DFT results

second intermediate in the aqueous cleavage of the Si-O bond of Si(OH)3-OAs(OH)2 (a cluster model of arsenic-doped oxide) by water (helped by H3PO4), 3 further explicit waters, etchant at 1 mol/L, associative path; at this point: adduct | B3LYP-D4/C-PCM | Si(central)–O(leaving) bond length 1.911 Å
first transition state in the aqueous cleavage of the Si-O bond of Si(OSiH3)(CH3)2-OSiH3 (a cluster model of a low-k organosilicate) by OH⁻, 3 further explicit waters, etchant at 1 mol/L, associative path; at this point: Si-O forms | B3LYP-D4/C-PCM | Si(central)–O(leaving) bond length 1.668 Å | magnitude of the unstable-mode frequency 98 cm⁻¹ | r(Si–O, forming) 2.469 Å | angle between the forming bond and the leaving-group bond 81 deg
TS of the ligand exchange Si(OCH₃)₄(g) + Si₂H₆(g) → SiH(OCH₃)₃(g) + CH₃OSiH₂SiH₃(g), singlet pathway | ωB97X-D3(BJ) | length of the developing silicon–oxygen bond 1.88 Å | Mayer bond order of the developing silicon–oxygen bond 0.58
intermediate in the aqueous cleavage of the Si-O bond of SiH(SiH3)2-OH (a cluster model of silicon) by F⁻, 3 further explicit waters, etchant at 1 mol/L, associative path; at this point: adduct | B3LYP-D4/C-PCM | Si(central)–O(leaving) bond length 1.882 Å | new-bond length d(Si–F) 1.794 Å | angle between the newly formed bond and the leaving-group bond 175 deg
second transition state in the aqueous cleavage of the Si-O bond of Si(CH2Cl)(OH)2-OSiH3 (a cluster model of a low-k film or a silane's monolayer) by OH⁻, 3 further explicit waters, etchant at 1 mol/L, associative path; at this point: Si-O breaks | B3LYP-D4/C-PCM | Si(central)–O(leaving) bond length 2.340 Å | magnitude of the unstable-mode frequency 156 cm⁻¹
the product complex of the gas-phase ligand exchange Ru(acac)2(CO)2 + Si2H6 → RuH(acac)(CO)2 + CH3C(O)CHC(CH3)OSiH2SiH3, singlet; acac: acetylacetonate | ωB97X-D3(BJ) | d(Si–O) for the bond formed by the reaction 1.70 Å | Mayer bond order (MBO) of the Si–O bond created during the reaction 0.96
fourth transition state in the aqueous cleavage of the Si-O bond of SiF3-OH by H3PO4, 3 further explicit waters, etchant at 1 mol/L, associative path; at this point: Si-O breaks | B3LYP-D4/C-PCM | Si(central)–O(leaving) bond length 3.094 Å | magnitude of the unstable-mode frequency 61 cm⁻¹
TS3 structure on the Si–O cleavage pathway of Si(OSiH₃)₂(OH)-OSiH₃ (a molecular model of SiO₂) reacting with NH₃ in water, 3 further explicit waters, etchant at 1 mol/L, associative path; at this point: 2 H transfers | B3LYP-D4/C-PCM | Si(central)–O(leaving) bond length 1.749 Å | magnitude of the unstable-mode frequency 467 cm⁻¹
first intermediate in the aqueous cleavage of the Si-O bond of Si-OH at a corner of the cage Si4O6, whose other corners bear H (a cluster model of SiO2) by HF, 3 further explicit waters, etchant at 1 mol/L, associative path; at this point: adduct | B3LYP-D4/C-PCM | Si(central)–O(leaving) bond length 1.687 Å | new-bond length d(Si–F) 1.714 Å | angle between the newly formed bond and the leaving-group bond 86 deg
the first transition state in the aqueous cleavage of the Si-O bond of Si(OH)-O at a corner of the cage Si4O6, whose other corners bear H (a cluster model of SiO2) by acid hydrolysis with H3O⁺, 3 further explicit waters, etchant at 1 mol/L, associative path; at this point: Si-O forms | B3LYP-D4/C-PCM | Si(central)–O(leaving) bond length 1.665 Å | magnitude of the unstable-mode frequency 98 cm⁻¹ | r(Si–O, forming) 2.472 Å | angle between the forming bond and the leaving-group bond 81 deg
third transition state in the aqueous cleavage of the Si-O bond of Si(OSiH3)(OH)2-OSiH3 (a cluster model of SiO2) by H2O2 (keeping its O-O bond), 3 further explicit waters, etchant at 1 mol/L, associative path; at this point: Si-O breaks | B3LYP-D4/C-PCM | Si(central)–O(leaving) bond length 2.218 Å | magnitude of the unstable-mode frequency 113 cm⁻¹
an intermediate of the gas-phase ligand exchange Pt(acac)2 + Si2H6 → PtH(acac) + CH3C(O)CHC(CH3)OSiH2SiH3, singlet, whose only reacting bonds are the old Pt-O and the new Pt-H; acac: acetylacetonate | ωB97X-D3(BJ) | d(Si–O) for the bond formed by the reaction 2.98 Å | Mayer bond order (MBO) of the Si–O bond created during the reaction 0.06